Simulation summary

Calculations on tetragonal Co$_{2}$Pd$_{3}$Si$_{10}$ (space group I4/mmm) with revTPSS yield an average DOS within approximately ±0.4 eV of the Fermi level of 0.254 states/eV per atom.